Simulation summary

1. rhombohedral In₅GaAlAs₇ [#160]: MS-B86bl (remark: doubtful: it includes the strain energy of another functional's geometry) formation energy from the elements -0.06 eV atom⁻¹
2. monoclinic LuTaN₂O [#14]: r2SCAN meta-GGA (remark: doubtful: it includes the strain energy of another functional's geometry) formation energy from the elements -2.20 eV atom⁻¹
3. V5Ru4Ir [P4/mmm]: DFT (PBEsol) formation energy from the elements -0.23 eV atom⁻¹
4. EuCu4Al8 [I4/mmm]: PBE+U formation energy from the elements -0.27 eV atom⁻¹
5. orthorhombic NbWMoCo₅ [#38]: optB88-vdW (remark: doubtful: it includes the strain energy of another functional's geometry) formation energy from the elements -0.01 eV atom⁻¹
6. hexagonal LiO [P63/mmc], started as P63/mmc: MS2 formation energy from the elements -1.48 eV atom⁻¹; vs lab value: formation enthalpy -1.644 eV/atom (298.15 K)
7. rhombohedral ordered Sn₀.₂₅Ge₀.₇₅P [#166]: vdW-DF2 (remark: doubtful: it includes the strain energy of another functional's geometry) formation energy from the elements 0.12 eV atom⁻¹
8. TiCuNi3Al [Amm2]: SOGGA formation energy from the elements -0.39 eV atom⁻¹